Simulation summary

PET-OMat-S (machine-learned potential) gives the point defect Ge(Al) (next to 1 As and 3 P) in Al4PAsSb2 in R3m (sublattice concentration 1/16) a substitution energy of 1.4 eV.

SevenNet-l3i5 (machine-learned potential) predicts that the neutral point defect V(W) in Ta4WC2N3 in P3m1 (supercell size: 40 atoms, reference: pure elements) has a defect formation energy of 2.2 eV.

r²SCAN+D3(BJ)-ATM predicts that the point defect In(Zr) in cubic ZrN (sublattice concentration 1/16) has a substitution energy of 5.0 eV.

r²SCAN+rVV10 gives the (001) surface of Ba2PbF6 in Immm (6.4 Å thick film) a calculated band gap E_g of 5.0 eV.

r²SCAN predicts that the point defect In(Ga) (8-fold site) in MgNi4Ga3 in R-3m (sublattice concentration 1/12) has a substitution energy of 0.8 eV.

r²SCAN gives the neutral point defect V(Sr) in Ba2SrAg in R3m (supercell of 28 atoms) an average DOS within approximately ±0.4 eV of the Fermi level of 1.205 states/eV per atom.

MS0 predicts that the (110) surface of K2MnH6 in Fm-3m (11.4 Å film) has a largest on-site spin moment of 3.001 μ_B.

r²SCAN gives the point defect Ge(Sb) (site 4 of 4) in In5Al3As4Sb4 in R3m (sublattice concentration 1/12) a substitution energy of 0.9 eV.